First-principles data

gaseous Al(CH3CH(CH2)CH3)2(Me-amd) (Me-amd: N,N'-dimethylacetamidinate) was studied in PBE0-D3(BJ), where its Al-C distance (centre to ligand) equals 1.979 Å, its shortest Al-N distance (centre to ligand) equals 1.941 Å, its longest Al-N distance (centre to ligand) equals 1.944 Å, its intrinsic atomic orbital charge on the central Al equals 1.06 e and its Bader charge on the central Al equals 2.38 e.